non-crystalline In–Ga–Zn oxide with [In]:[Ga]:[Zn] = 1:4:1, O atom (of a hydroxyl; neighbours Ga at 1.85 Å (which has 4 O), Ga at 1.87 Å (5 O); H at 1.062 Å; 1.06 Å from the defect) at interstitial H (charge -1; as a hydroxyl; nearest metals Ga at 2.3 Å, Ga at 2.5 Å, Ga at 2.5 Å, Ga at 2.9 Å and In at 3.3 Å) by HSE06 on r2SCAN geometries (remark: such values missed their lab check; a learned potential made the glass; metals trap two of the electrons, and in HSE06 such forms are almost never as stable as charge +1; includes a lasting rearrangement of the glass) => ¹⁷O C_Q 5.33 MHz, electric field gradient asymmetry parameter 0.10
amorphous gallium-zinc oxide (5:1 Ga:Zn), O atom (bonded to 2 Ga and 1 Zn; 3.18 Å from the defect) at interstitial H (charge +1; as a hydroxyl; nearest metals Ga at 2.4 Å, Ga at 2.5 Å, Ga at 2.7 Å, Ga at 3.1 Å and Ga at 3.4 Å) by HSE06 on r2SCAN geometries (remark: such values missed their lab check; a learned potential made the glass; includes a lasting rearrangement of the glass) => ¹⁷O C_Q 6.14 MHz
amorphous indium-gallium oxide (1:5 In:Ga), O atom (bonded to 2 Ga; 2.83 Å from the defect) at an O vacancy holding one H (charge +1; as H on metal; the missing O was bonded to 1 In and 2 Ga; nearest metals Ga at 1.6 Å, Ga at 2.0 Å, In at 2.5 Å, Ga at 3.3 Å and Ga at 3.6 Å) by HSE06 on r2SCAN geometries (remark: such values missed their lab check; a learned potential made the glass) => ¹⁷O C_Q -5.63 MHz
amorphous In-Zn oxide (In:Zn = 2:1), O atom (bonded to 3 In and 1 Zn; 3.83 Å from the defect) at an O vacancy holding one H (charge -1; as H on metal; the missing O was bonded to 3 In and 1 Zn; nearest metals In at 1.9 Å, In at 2.1 Å, In at 2.6 Å, Zn at 2.7 Å and In at 2.9 Å) by HSE06 on r2SCAN geometries (remark: such values missed their lab check; a learned potential made the glass; it may ionize in a larger cell; metals trap two of the electrons, and in HSE06 such forms are almost never as stable as charge +1) => ¹⁷O C_Q 2.46 MHz
amorphous In-Ga oxide (In:Ga = 1:2), O atom (bonded to 1 In and 2 Ga; 2.84 Å from the defect) at an O vacancy (charge 0; the missing O was bonded to 2 In and 1 Ga; nearest metals Ga at 1.5 Å, In at 1.8 Å, In at 2.3 Å, Ga at 3.4 Å and Ga at 3.4 Å) by r2SCAN (remark: such values missed their lab check; a learned potential made the glass) => ¹⁷O C_Q 5.26 MHz, electric field gradient asymmetry parameter 0.24
am-InGaZnO4, O atom (bonded to 1 In and 3 Zn; 3.23 Å from the defect) at an O vacancy with one H 2.3 Å away (charge -1; as H on metal; the missing O was bonded to 1 In and 2 Ga; the metals nearest to the vacant site are Ga at 1.5 Å, Zn at 1.6 Å, Zn at 2.3 Å, Ga at 2.5 Å and Ga at 3.0 Å) by r2SCAN (remark: such values missed their lab check; a learned potential made the glass; metals trap two of the electrons, and in HSE06 such forms are almost never as stable as charge +1) => ¹⁷O C_Q -1.75 MHz, electric field gradient asymmetry parameter 0.65
amorphous gallium-zinc oxide (1:1 Ga:Zn), O atom (bonded to 3 Ga at 1.85 to 1.89 Å), undefected host, quenched structure no. 6 by r2SCAN with semicore states (remark: such values missed their lab check; a learned potential made the glass) => ¹⁷O C_Q 6.37 MHz
amorphous gallium-zinc oxide (2:1 Ga:Zn), O atom (bonded to 2 Ga at 1.79 Å), undefected host, quenched structure no. 7 by r2SCAN with semicore states (remark: such values missed their lab check; a learned potential made the glass) => ¹⁷O C_Q -5.17 MHz
non-crystalline In–Ga–Zn oxide with [In]:[Ga]:[Zn] = 2:3:1, O atom (bonded to 2 Ga and 2 Zn; 2.68 Å from the defect) at an O vacancy (charge 0; the missing O was bonded to 1 In and 2 Ga; nearest metals Ga at 1.6 Å, In at 1.7 Å, Ga at 2.2 Å, Zn at 2.9 Å and In at 3.1 Å) by LAK on r2SCAN geometries (remark: such values missed their lab check; a learned potential made the glass) => ¹⁷O C_Q 2.74 MHz
non-crystalline In–Ga–Zn oxide with [In]:[Ga]:[Zn] = 3:2:1, O atom (bonded to 1 In, 1 Ga and 2 Zn; 3.97 Å from the defect) at interstitial H (charge +1; as a hydroxyl; nearest metals Ga at 2.2 Å, Ga at 2.4 Å, Zn at 2.5 Å, In at 3.0 Å and In at 3.0 Å) by r2SCAN (remark: such values missed their lab check; a learned potential made the glass; the sign means little, as η is near 1) => ¹⁷O C_Q 1.33 MHz, electric field gradient asymmetry parameter 0.91